First-principles data

| formula | space group | system | theory | result |
|---|---|---|---|---|
| BaSrZr2O6 | Amm2, orthorhombic | applied [010]–[001] shear of +4.5% | PBEsol | computed minimum direct band gap 3.666 eV |
| Mg3GeO4 | Cmmm, orthorhombic | - | MACE-MPA-0 (machine-learned potential) | bulk modulus 143 GPa |